{"compound": "hcp elemental magnesium", "system": "uniaxial [11-20] strain of -3.6%", "method": "PBEsol", "remark": "doubtful", "strain energy E_s [meV per atom]": 4.284}
{"compound": "Pt1 S1 Se1", "space_group": "C2/m, No. 12", "system": "under biaxial strain of +1.2% in the (100) plane", "method": "optPBE-vdW", "strain energy E_s [meV per atom]": 3.247, "⟨σ_∥⟩ (tension positive) [GPa]": 1.954}
{"compound": "Ba2Ta2O7", "space_group": "Imma", "system": "+3.6% shear strain between [001] and [010]", "method": "vdW-DF2", "strain energy E_s [meV per atom]": 5.626, "tangential stress [GPa]": 3.164}
{"compound": "Cu2 Hg1 S2 Se1 Si1 Te1", "space_group": "Cm, No. 8", "system": "uniaxial strain ∥ [100]: -1.5%, transverse dimensions constant", "method": "r2SCAN", "strain energy E_s [meV per atom]": 1.989, "axial stress under uniaxial loading (tensile positive) [GPa]": -1.926}